Simulation summary

According to r²SCAN on r²SCAN+rVV10 geometries, a surface N atom (bonded to H and 2 Si, and to Al of the adsorbate; donating an H bond to N; 1.0 Å below the adsorbate-free surface's top heavy atom) beside intact adsorbed AlCl3 on amorphous Si3N4 with 4.3 NH2 and 4.3 NH per nm² (coverage 0.86 per nm²) (remark: one small patch, and a learned potential made the glass; the surface is metastable, as it has a lower form) has a Bader charge on N in the ground state of -2.06 e and a Bader charge of N with the core hole (hole charge included) of -1.66 e.